Computed values

compound & space group & case & method & result \\
\hline
MnGe2I6 & C2/m & - & PBEsol+SOC & net moment 0.56 μB per atom \\
AgBS2 & Cc & under 4 GPa & evGW0@r2SCAN & computed smallest direct gap 1.833 eV \\